Simulation summary

Calculations on decohesion at a (111) layer of indium atoms substituting for iridium in Ir (iridium) (Fm-3m) (Γ_In = 3.91 nm⁻² (1 per 4 primitive 2D cells), cell charge q = 0, cleaved between atomic planes spaced by 2.22 Å) with DFT (r2SCAN) yield a rigid separation energy (rigidly separated, far apart) of 4.567 J/m².
With DFT (PBEsol), we obtain for cleavage through a sheet of La on Co sites in the (0001) plane of Co (P63/mmc) (4.78 La per nm² or 1 per 4 primitive cells of the plane, neutral cell, cut between atomic planes 1.98 Å apart) a rigid separation energy (at a rigid opening of 0.25 Å) of 0.265 J/m², a rigid separation energy (at a rigid opening of 0.45 Å) of 0.690 J/m², a rigid separation energy (at a rigid opening of 0.6 Å) of 1.050 J/m², a rigid separation energy (at a rigid opening of 0.65 Å) of 1.170 J/m², a rigid separation energy (at a rigid opening of 0.9 Å) of 1.752 J/m² and a rigid separation energy (at a rigid opening of 1.4 Å) of 2.660 J/m².
With DFT (r2SCAN), we obtain for decohesion at a (0001) layer of iridium atoms substituting for ruthenium in Ru (elemental ruthenium) (P6_3/mmc) (Γ_Ir = 3.95 nm⁻² (1 per 4 primitive 2D cells), cell charge q = 0, cleaved between atomic planes spaced by 2.13 Å) a rigid separation energy (at a rigid opening of 2.2 Å) of 5.278 J/m² and a rigid separation energy (rigidly separated, far apart) of 5.741 J/m².